Simulation summary

wurtzite gallium nitride, Re_Ga, most stable configuration of each charge state by HSEsol (remark: not checked against measurements) -> transition level above valence band (+2/+1) 1.96 eV, pressure coefficient of the transition level's height above the valence band (+2/+1) -8 meV/GPa, pressure coefficient of the transition level's depth below the conduction band (+2/+1) 45 meV/GPa
β-Si3N4(0001) with 6.0 NH2/nm² and 6.0 NH/nm², band of the skeletal bend at C bonded to three C and Hf (mixed with the C-C stretch of CH3 bonded to C; skeletal bend at CH bonded to two C and Hf; the higher in wavenumber of 2 such; 4 modes per cell) at the reacting site after the step N-H* + Hf(MeCp)2Me(OMe) → N-Hf(MeCp)2(OMe)* + CH4, A_cell = 1.5 nm² by PBEsol (remark: not checked against measurements; the product may have lower forms; less sure, as it couples to atoms that were held; rough, from few k-points) -> infrared intensity (per cell, summed over both in-plane directions) 51 km/mol
elementary step BHBr2* + * → BBr2* + H* on Mo(321) by RPBE//rev-vdW-DF2 (remark: not checked against measurements) -> reaction energy (each species adsorbed separately) 0.10 eV
a free-standing (001) film of 6 cation layers cut from tetragonal (P42/nmc) ZrO2, indexed on a 3.6 × 3.6 × 5.2 Å cell, at -1.5% biaxial strain, bare by HSE06 on r2SCAN+rVV10 geometries (remark: not checked against measurements; the k-mesh can miss a band edge) -> electron affinity (from the bulk band edge, mean of both faces) 3.05 eV